Computed values

With r2SCAN ΔSCF on r2SCAN+rVV10 geometries, we obtain for an F atom (in a molecule with no bond to the surface; bonded to H; accepting an H bond from O, donating an H bond to O) of intact adsorbed HF on Si(100)-(2×1), with one OH and one H on each dimer, and every OH on the same side of the row (coverage 0.85 per nm²) (remark: not checked against measurements; the surface is metastable, as it has a lower form) a ΔBE(F 1s) vs. F bonded to H in HF(g) of -3.40 eV, an initial-state contribution to the fluorine 1s chemical shift from fluorine bonded to hydrogen in HF vapour of -0.81 eV and a final-state term of ΔBE(F 1s) vs. gas-phase HF (reference F bonded to H) of -2.59 eV.

With HSE06 ΔSCF on r2SCAN+rVV10 geometries, we obtain for an F atom (bonded to N of the surface) of reacted F2 (split into F (on N) and F (on Hf)) on aminated monoclinic HfO2(001), with 3.8 bridging NH2 and 3.8 bridging OH per nm² (coverage 0.95 per nm²) (remark: not checked against measurements; the surface is metastable, as it has a lower form; other products may be lower; less sure, as electrons probably drifted into a level that the hole pulls down) a ΔBE(F 1s) vs. F bonded to F in F₂(g) of -5.12 eV.

Calculations on an F atom (bonded to 3 La of the surface) of reacted HF (split into F (on La) and H (on O)) on bare hexagonal La₂O₃(0001) surface (adsorption density 0.83 nm⁻²) with PBEsol ΔSCF on r2SCAN+rVV10 geometries (remark: not checked against measurements; other products may be lower; a little less sure, as it converged slowly) yield a ΔBE(F 1s) vs. F bonded to H in HF(g) of -6.25 eV.